[HSE06 on r²SCAN geometries] 4H-SiC (P63mc) at a substitutional Ti doping level of 7.6×10²⁰/cm³ (1.56% of Si lattice sites), periodic array of neutral dopants, site beside 4 C (quasi-cubic), at the undoped r2SCAN lattice, site symmetry 3m, no spin-orbit coupling (remark: not checked against measurements; another form is close in energy, and other methods may prefer it): mean position of the second-lowest Ti d resonance in the conduction band with respect to the valence band top = 4.32 eV, second-lowest Ti d conduction-band level bottom above the VBM = 4.31 eV, E_top of the second-lowest Ti d conduction-band level − E_VBM = 4.33 eV, occupancy of the second-lowest-energy Ti d-like state in the CB = 0.0 %, localisation on Ti of the next-to-lowest Ti d level in the conduction band = 44 %